Calculated properties

Compound & Space group & System & Method & Remark & Hole mass (harmonic mean over directions) [m_e] \\
\hline
CI3F & Pnma & at 4.5 GPa & r2SCAN+D3(BJ) & doubtful & 0.801 \\
BaPb$_2$SeTe$_2$ & #71 & - & DFT (LDA) & doubtful & 0.231 \\